Calculated properties

According to r2SCAN+rVV10, the band of the antisymmetric Hf-Cl stretch of Cl bonded to Hf (2 modes per cell) at the reacting site after the step O-H* + HfCl4 → O-HfCl3* + HCl on α-quartz SiO2(0001) surface with 9.7 geminal silanols/nm² (1.4 nm² cell) (remark: not checked against measurements; the product may have lower forms; less sure, as it couples to atoms that were held) has an infrared intensity (per cell, field normal to the surface) of 19 km/mol.